First-principles data

Compound	System	Method	Remark	Result
amorphous Si$_3$N$_4$, surface groups: 4.3 NH$_2$/nm² + 4.3 NH/nm²	reaction [C4H7O2]* + Ru(EtCp)2 → EtCp* + [C4H7O2]Ru(EtCp) (Ru(EtCp)2 = bis(ethylcyclopentadienyl)ruthenium) at a full inhibitor layer of butanoic acid (bound by nPrCOOH + NH2* → C4H7O2* + NH3; 4.3 per nm²), surface cell area 1.16 nm², p = 10 Pa	transition-state theory on HSE06-D3(BJ)//r2SCAN+rVV10	not checked against measurements; from a constrained structure, not a true saddle; its edge-sharing tetrahedra may be unusually reactive; one patch of a glass that a learned potential made; the slab has a lower form; with estimated vibrations	log10 of the forward rate constant from the adsorbed state (s⁻¹) at 250 °C -69.8
a-SiO$_2$ (4.1 OH/nm²)	reaction O-H* + MoCl5 → O-MoCl4* + HCl at a full inhibitor layer of phenylphosphonic acid (bound by PhPO3H2 + OH* → PC6H6O3* + H2O; 3.4 per nm²), surface cell area 1.45 nm², p = 10 Pa	transition-state theory on optB88-vdW//r2SCAN+rVV10	not checked against measurements; from a constrained structure, not a true saddle; one patch of a glass that a learned potential made; the slab has a lower form; with estimated vibrations	log10 of the forward rate constant from the adsorbed state (s⁻¹) at 400 °C -20.5
a-HfO$_2$ (6.7 OH/nm²)	reaction O-H* + HfCp2Me2 → O-Hf(C5H5)Me2* + CpH (HfCp2Me2 = bis(cyclopentadienyl)dimethylhafnium) at a full inhibitor layer of acetylacetone (enol) (bound by Hacac + OH* → C5H7O2* + H2O; 3.3 per nm²), less one molecule per cell,, surface cell area 1.19 nm², p = 10 Pa	transition-state theory on rev-vdW-DF2//r2SCAN+rVV10	not checked against measurements; from a constrained structure, not a true saddle; one patch of a glass that a learned potential made; with estimated vibrations	log10 of the forward rate constant from the adsorbed state (s⁻¹) at 250 °C -29.2
a-Al$_2$O$_3$ (7.2 OH/nm²)	reaction [C6H5N]H* + AlMe2(OiPr) → [C6H5N]AlMe(OiPr)* + CH4 (AlMe2(OiPr) = isopropoxodimethylaluminium) at a full inhibitor layer of aniline (bound by aniline + OH* → C6H6N* + H2O; 4.5 per nm²), less one molecule per cell,, surface cell area 1.11 nm², p = 10 Pa	transition-state theory on rev-vdW-DF2//r2SCAN+rVV10	not checked against measurements; one patch of a glass that a learned potential made; the slab has a lower form; with estimated vibrations	log10 of the forward rate constant from the adsorbed state (s⁻¹) at 250 °C 4.1